At the hybrid DFT (HSE06) level, the Si interstitial in rhombohedral GeTe (remark: this charge state isn't settled) shows a nearest-neighbor Si-Ge distance (charge state +4) of 2.35 Å.